When an O atom (neighbours Zn at 1.97 Å (which has 4 O), In at 2.17 Å (5 O), In at 2.25 Å (6 O), In at 2.33 Å (6 O)) in amorphous phase of In-Ga-Zn-O with 4:1:1 cation stoichiometry (no defects, quench #1, broadening = 1 eV, energy calibrated to expt. ZnO peak) is calculated with LAK with a full core hole on r2SCAN geometries (remark: not checked against measurements; a learned potential made the glass), the cross section at the 1st of 4 maxima in the O K-edge NEXAFS spectrum is 1.01 Mb, the O K-edge XANES peak height (absolute cross section, 2nd of 4 peaks) is 0.85 Mb, the maximum cross-section of the 3rd of 4 peaks in the O K-edge absorption spectrum is 0.51 Mb and the O K-edge NEXAFS peak height (absolute cross section, 4th of 4 peaks) is 0.38 Mb.
We ran r2SCAN+rVV10 on wurtzite GaN alloyed with Gd at 16.7% of the cation sites (ε = -1% (biaxial), (0001) film, Ga₄₀Gd₈N₄₈ SQS supercell, collective wurtzite-to-wurtzite inversion via the layered-hexagonal geometry) (remark: not checked against measurements) and found that its activation barrier for ferroelectric switching is 501.8 meV per formula unit and its energy offset of the reversed-polarization state from the starting state, without dopant migration is 5.5 meV per formula unit.